Calculated properties

| crystal | case | functional | remark | 0 K thermochemical limit for the reaction [eV] |
|---|---|---|---|---|
| gas-phase dissociative ionization e⁻ + TiCpF3 → TiF3 + Cp⁺ + 2 e⁻ | - | ωB97M-V//ωB97X-D3(BJ) | not checked against measurements | 11.30 |
| gas-phase dissociative electron attachment e⁻ + Zr(NH2)3(NMe2) → Zr(NH2)3 + NMe2⁻ | - | PBE0-D3(BJ)//ωB97X-D3(BJ) | not checked against measurements | 3.18 |
| gas-phase dissociative electron attachment e⁻ + TiCp(NMe2)3 → TiCp(NMe2)2 + NMe2⁻ | - | PBE0-D3(BJ)//ωB97X-D3(BJ) | not checked against measurements | 2.22 |
| gas-phase EI fragmentation P(OH) + e⁻ → [OH]⁺ + P + 2e⁻ | - | ωB97M-V//ωB97X-D3(BJ) | not checked against measurements | 16.80 |
| dissociative electron ionisation of an isolated S3 molecule into S2⁺, atomic sulfur and 2 outgoing electrons | parent molecule: trisulfur | r²SCAN-D4//ωB97X-D3(BJ) | not checked against measurements | 12.25 |
| dissociative electron ionisation of an isolated IrClBr2 molecule into IrClBr⁺, atomic bromine and 2 outgoing electrons | - | PBE0-D3(BJ)//ωB97X-D3(BJ) | not checked against measurements; a ground state's spin is unsure | 11.74 |
| the gas-phase dissociative electron attachment e⁻ + As(NMe2) → As + NMe2⁻ | - | r²SCAN-D4//ωB97X-D3(BJ) | not checked against measurements; a ground state's spin is unsure | 1.75 |
| the gas-phase dissociative electron attachment e⁻ + InCl2(OPh) → InCl(OPh) + Cl⁻ | - | B2GP-PLYP-D3(BJ)//ωB97X-D3(BJ) | not checked against measurements | 0.08 |
| the gas-phase ion-pair formation e⁻ + Si(SiH3) → Si⁺ + SiH3⁻ + e⁻ | - | B2GP-PLYP-D3(BJ)//ωB97X-D3(BJ) | not checked against measurements | 9.21 |
| gas-phase dissociative electron attachment e⁻ + Si(OMe)3(O2CH) → Si(OMe)2(O2CH)⁻ (rearranged) + OCH3 | - | r²SCAN-D4//ωB97X-D3(BJ) | not checked against measurements | 3.11 |
| dissociative electron ionisation of an isolated Mg(CF3)Cl molecule giving neutral Mg(CF3), Cl⁺ and 2 outgoing electrons | - | ωB97M-V//ωB97X-D3(BJ) | not checked against measurements | 17.77 |
| gas-phase dissociative electron attachment e⁻ + Zr(NEtMe) → Zr⁻ + NEtMe | - | r²SCAN-D4//ωB97X-D3(BJ) | not checked against measurements; a ground state's spin is unsure; an atom's spin-orbit lowering may be too small | 2.71 |